MgLaSn (P63/mmc), Bi substituting for Sn, 1 in 12
functional: HSE06
remark: doubtful: it includes the strain energy of another functional's geometry
ΔE_sub: -0.17 eV

In4 N5 Sc1 (Cm), Sn substitutional on In (site 4 of 4), 1 in 12
functional: r2SCAN+D3(BJ)
ΔE_sub: 0.44 eV

Ni3 Ru1 Si5 V3 (R3m), Ta substitutional on vanadium (site 2 of 3), 1 in 9
functional: r²SCAN
ΔE_sub: 0.00 eV

B1 Co2 Si1 Zr1 (I4mm), Zn substitutional on Co, 1 in 10
functional: SOGGA
ΔE_sub: 1.49 eV

Mg1 O2 (Pa-3), Ta substitutional on Mg, 1 in 8
functional: PBEsol
remark: doubtful: the cell isn't fully relaxed
ΔE_sub: -0.92 eV

Pt2 Sc1 Y1 (Fm-3m), Hf substitutional on Sc, 1 in 8
functional: SCAN+rVV10
remark: doubtful: it includes the strain energy of another functional's geometry
ΔE_sub: 0.49 eV

Ge1 Pd1 S3 (C2/m), Bi substitutional on Ge, 1 in 6
functional: r2SCAN+rVV10
ΔE_sub: 1.70 eV

Th3P4-type Hf3N4, Ir substitutional on Hf, 1 in 12
functional: mBEEF
remark: doubtful: it includes the strain energy of another functional's geometry
ΔE_sub: 7.49 eV

N3 Nb2 Zr1 (P-6m2), O substitutional on N (site 1 of 3), 1 in 24
functional: SevenNet-l3i5 (machine-learned potential)
ΔE_sub: -1.20 eV

A15 Ti3Ir, Au substitutional on Ir, 1 in 8
functional: PBEsol
ΔE_sub: 0.64 eV

MgZn3S2Te2 (Pm), Se substituting for S (next to 1 Mg and 3 Zn), 1 in 8
functional: HSE06
ΔE_sub: 0.12 eV

Ba2 La1 Nb1 O6 (C2/m), Ni substitutional on Nb, 1 in 4
functional: r2SCAN+rVV10
remark: doubtful: it includes the strain energy of another functional's geometry
ΔE_sub: 9.59 eV

orthorhombic perovskite LaInO3, Y substitutional on La, 1 in 8
functional: AM05
remark: doubtful: it includes the strain energy of another functional's geometry
ΔE_sub: 0.02 eV

Co2ZrSi2 (I4/mmm), Ag substituting for Zr, 1 in 5
functional: r2SCAN+SOC
ΔE_sub: 3.97 eV

Mg2 Pd3 Si1 (R-3m), Bi substitutional on Si, 1 in 4
functional: HSE06
ΔE_sub: 1.44 eV

Cd1 In1 Sb1 Se1 (R3m), Ga substitutional on Cd, 1 in 7
functional: PET-OMAD-S (machine-learned potential)
ΔE_sub: 0.48 eV

As2 Ge1 Hf6 (P31m), Zr substitutional on Hf (12-fold site), 1 in 18
functional: r²SCAN
ΔE_sub: -0.10 eV

B5N2P2As (I-4m2), Zn substituting for B (next to 2 N), 1 in 25
functional: r²SCAN
ΔE_sub: 0.39 eV

Hg2SiTe4 (I-4), Ga substituting for Si, 1 in 5
functional: BEEF-vdW
remark: doubtful: it includes the strain energy of another functional's geometry
ΔE_sub: -0.20 eV

O6 Ru2 Zn1 (P42/mnm), Ir substitutional on Ru, 1 in 8
functional: vdW-DF2
remark: doubtful: it includes the strain energy of another functional's geometry
ΔE_sub: 0.95 eV

As5 Ga8 P2 Sb1 (Pm), Zn substitutional on Ga (site 5 of 8), 1 in 16
functional: PBEsol
ΔE_sub: 0.46 eV

Au4 Cu1 Ga3 La2 (P-4m2), Cd substitutional on Au (site 2 of 3), 1 in 16
functional: r²SCAN
remark: doubtful: it includes the strain energy of another functional's geometry
ΔE_sub: 0.60 eV

Ti12AgIn3 (P4/mmm), Pb substituting for In (site 2 of 2), 1 in 6
functional: r2SCAN+SOC
remark: doubtful: it includes the strain energy of another functional's geometry
ΔE_sub: 0.28 eV

Au1 Be12 (I4/mmm), Cu substitutional on Au, 1 in 4
functional: r2SCAN-L
remark: doubtful: it includes the strain energy of another functional's geometry
ΔE_sub: 0.04 eV